Calculated properties

| compound | space group | case | method | remark | result | expt. |
|---|---|---|---|---|---|---|
| SiC | P3m1 | +1% biaxial strain in the (11-20) plane | GFN1-xTB (tight binding) | - | directional harmonic mean hole mass ⟨1/mh*⟩⁻¹ 0.955 m_e; energy difference ΔE with respect to the unstrained lattice 3.208 meV/atom; ⟨σ∥⟩ (tension positive) 4.485 GPa | unstrained SiC (4H, P63mc): hole mass = 1 m_e (300 K) |
| CsSiN | P4/nmm | - | r2SCAN-L | doubtful: the cells may differ in a second way, such as a distortion that only some of them made, so their differences needn't come from the stated change | conduction-band effective mass 1.68 m_e | - |
| Ba3SrTa2O9 | P-3m1 | - | r2SCAN | - | formation energy per atom -3.31 eV/atom | - |
| ScHfN | P-6m2 | - | PBEsol | - | V/N 15.0 Å3/atom | - |